{"formula": "C₃Nb₂Ta", "sg": "No. 12", "case": "ordered C2/m structure", "xc": "r²SCAN", "remark": "doubtful: it includes the strain energy of another functional's geometry", "ΔE vs. Immm order [meV per atom]": -0.217}
{"formula": "Sn3SiO8", "sg": "Cmmm", "case": "Pmmm order with 50% unlike pairs", "xc": "rigid-ion Morse (force field)", "ΔE vs. Immm order [meV per atom]": -15.40}
{"formula": "YSc2N3", "sg": "C2/m", "xc": "PBE", "remark": "doubtful: it includes the strain energy of another functional's geometry", "ΔE vs. Immm order [meV per atom]": -5.037}
{"formula": "Bi₂O₈SbTa", "sg": "No. 65", "xc": "PBEsol", "remark": "doubtful: it includes the strain energy of another functional's geometry", "ΔE vs. Immm order [meV per atom]": 0.511}